First-principles data

Within TASK, interstitial H near the interface of amorphous Al2O3 on SnO(001) (0.0 Å into the SnO from interface 1, bonded to 1 O at charge +1, bonded to 1 Sn at charge -1) (remark: one site in one model; shallow levels aren't counted; includes a wider rearrangement of the stack) is found to have a stable charge with the Fermi level at the VBM of SnO of 1 e and a stable charge with the Fermi level at the CBM of SnO of -1 e.